Simulation summary

Formula; Symmetry; System; Theory; Remark; Result
TaN; P-6m2; free-standing 0.57 nm diameter [10-10] nanowire, 12 atoms per repeat, as Ta6N6; PBEsol on rescaled r²SCAN geometries; run without spin, though it may be magnetic; broadened density of states at the Fermi level (E_F in the band gap) 0.0262 states/(eV atom)
iridium (Ir); Fm-3m, #225; random distribution of interstitial carbon, N_defects/N_sites = 12.0/100; LDA on PBEsol geometries; -; Fermi-level DOS per atom 1.0 states/(eV atom)
nickel monoaluminide (NiAl); Pm-3m, #221; Al randomly substituted for Ni, defect-to-lattice-site ratio 6.1:100, corresponding to 12% of the nickel positions; PBEsol; -; Fermi-level DOS per atom 0.32 states/(eV atom)
amorphous phase of Ta45Al30C25; -; melt-and-quench method; LDA on PBEsol geometries; "some light atoms bonded to each other; a learned potential made the glass"; DOS(E_F) 0.43 states/(eV atom)
ruthenium (Ru); P6_3/mmc, #194; free-standing [2-1-10] nanowire (d = 0.62 nm), 6 atoms/cell; r²SCAN; "magnetic here, unlike the bulk, perhaps spuriously; functionals differ widely on its moments"; Fermi-level DOS per atom 1.00 states/(eV atom)
Pd2Al3; P-3m1, #164; Pd randomly substituted for Al, defect-to-lattice-site ratio 6.0:100, corresponding to 10% of the aluminum positions; r²SCAN on PBEsol geometries; -; Fermi-level DOS per atom 0.30 states/(eV atom)
NbAs; I41md; free-standing 1.77 nm thick (001) film, 12 atomic layers, unlike faces with the top one Nb-terminated; PBEsol on rescaled r²SCAN geometries; -; Fermi-level DOS per atom 0.465 states/(eV atom)
platinum (Pt); Fm-3m, #225; free-standing [100] nanowire (d = 1.25 nm), 32 atoms/cell; PBEsol; -; Fermi-level DOS per atom 2.40 states/(eV atom)
cobalt disilicide (CoSi2); Fm-3m, #225; substrate-free layer, 1.74 nm thick, parallel to the (111) plane, 17 atomic layers, symmetric Si termination, as-cut d_12 = 1.53 Å to the subsurface Si layer; PBEsol on rescaled r²SCAN geometries; -; Fermi-level DOS per atom 0.352 states/(eV atom)
cobalt monosilicide (CoSi); P2_13, #198; Si randomly substituted for Co, defect-to-lattice-site ratio 6.2:100, corresponding to 12% of the cobalt positions; r²SCAN on PBEsol geometries; not fully relaxed; Fermi-level DOS per atom 0.42 states/(eV atom)
Mo; Im-3m; free-standing 0.73 nm thick (111) film, 8 atomic layers; PBEsol + non-self-consistent spin-orbit coupling on rescaled r²SCAN geometries; -; Fermi-level DOS per atom 0.948 states/(eV atom)
titanium nitride (TiN); Fm-3m, #225; Cl randomly substituted for N, defect-to-lattice-site ratio 12.0:100, corresponding to 24% of the nitrogen positions; LDA on PBEsol geometries; -; Fermi-level DOS per atom 0.51 states/(eV atom)
copper (Cu); Fm-3m, #225; substrate-free layer, 0.62 nm thick, parallel to the (111) plane, 3 atomic planes, ordered array of 9 F adatoms per nm² on the upper surface; r²SCAN; -; DOS at E_F per conductor atom 0.289 states/(eV atom)
amorphous Ru2Al3; -; melt-quenched; PBEsol; a learned potential made the glass; "DOS(E_F) 0.45 states/(eV atom); energy above the I4/mmm crystal 0.280 eV/atom"
ruthenium aluminide (RuAl); Pm-3m, #221; F randomly substituted for Ru, defect-to-lattice-site ratio 2.8:100, corresponding to 6% of the ruthenium positions; r²SCAN on PBEsol geometries; many defects may have changed form on relaxing; Fermi-level DOS per atom 0.73 states/(eV atom)
rhodium silicide (RhSi); Pnma, #62; free-standing [010] nanowire (d = 0.47 nm), Rh2Si2 per period, 4 atoms in total; r²SCAN; -; Fermi-level DOS per atom 0.726 states/(eV atom)
amorphous phase of Cu80P20; -; melt-and-quench method; PBEsol; a learned potential made the glass; DOS(E_F) 0.28 states/(eV atom)
nickel disilicide (NiSi2); Fm-3m, #225; chemical (antisite) disorder, long-range atomic order 0.50, ordered limit 1, random limit 0; r²SCAN on PBEsol geometries; "a cell changed shape, which a film might not allow; not fully relaxed"; "Fermi-level DOS per atom 0.32 states/(eV atom); energy per atom relative to the perfect crystal 0.234 eV atom⁻¹"
Al3Ni; Pnma, #62; Ni randomly substituted for Al, defect-to-lattice-site ratio 6.2:100, corresponding to 8% of the aluminum positions; r²SCAN on PBEsol geometries; "the lattice partly rebuilt itself on relaxing; a cell changed shape, which a film might not allow"; Fermi-level DOS per atom 0.32 states/(eV atom)
tantalum carbide (TaC); Fm-3m, #225; H randomly substituted for C, defect-to-lattice-site ratio 5.8:100, corresponding to 12% of the carbon positions; PBEsol; -; Fermi-level DOS per atom 0.29 states/(eV atom)
cobalt (Co); P6_3/mmc, #194; substrate-free layer, 0.4 nm thick, parallel to the (0001) plane, 2 monolayers; r²SCAN on rescaled PBEsol geometries; -; Fermi-level DOS per atom 0.688 states/(eV atom)
rhodium aluminide (RhAl); Pm-3m, #221; substrate-free layer, 0.63 nm thick, parallel to the (110) plane, 3 monolayers; r²SCAN; -; Fermi-level DOS per atom 0.482 states/(eV atom)
copper dialuminide (CuAl2); I4/mcm, #140; random distribution of interstitial carbon, N_defects/N_sites = 6.2/100; LDA on PBEsol geometries; -; Fermi-level DOS per atom 0.29 states/(eV atom)
amorphous phase of Co20Al80; -; melt-and-quench method; PBEsol; a learned potential made the glass; DOS(E_F) 0.37 states/(eV atom)
niobium disilicide (NbSi2); P6_222, #180; random distribution of interstitial oxygen, N_defects/N_sites = 3.2/100; r²SCAN on PBEsol geometries; -; Fermi-level DOS per atom 0.35 states/(eV atom)
molybdenum disilicide (MoSi2); I4/mmm, #139; free-standing [110] nanowire (d = 0.82 nm), Mo6Si12 per period, 18 atoms in total; RPBE on rescaled r²SCAN geometries; "functionals differ widely on its moments; its moments gain little, and may vanish with more k-points"; Fermi-level DOS per atom 0.682 states/(eV atom)
osmium (Os); P6_3/mmc, #194; free-standing [0001] nanowire (d = 0.73 nm), 13 atoms/cell; r²SCAN; "magnetic here, unlike the bulk, perhaps spuriously; functionals differ widely on its moments; a lower magnetic state may have been missed"; Fermi-level DOS per atom 0.641 states/(eV atom)
Al; Fm-3m; free-standing 0.66 nm diameter [110] nanowire, 6 atoms per repeat; r²SCAN; -; Fermi-level DOS per atom 0.596 states/(eV atom)
molybdenum phosphide (MoP); P-6m2, #187; substrate-free layer, 1.75 nm thick, parallel to the (0001) plane, 11 atomic layers thick, Mo-terminated top and bottom, top side covered with 5.5 ordered N adatoms per nm²; PBEsol on rescaled r²SCAN geometries; -; DOS at E_F per conductor atom 0.552 states/(eV atom)
IrAl; Pm-3m, #221; random vacancies on the Al sublattice, defect-to-lattice-site ratio 2.8:100, corresponding to 6% of the aluminum positions; PBEsol; -; Fermi-level DOS per atom 0.099 states/(eV atom)
scandium trialuminide (Al3Sc); Pm-3m, #221; substrate-free layer, 1.42 nm thick, parallel to the (111) plane, 6 monolayers; r²SCAN; -; Fermi-level DOS per atom 0.376 states/(eV atom)
HfAl; Cmcm, #63; Al randomly substituted for Hf, defect-to-lattice-site ratio 6.2:100, corresponding to 12% of the hafnium positions; LDA on PBEsol geometries; -; Fermi-level DOS per atom 0.56 states/(eV atom)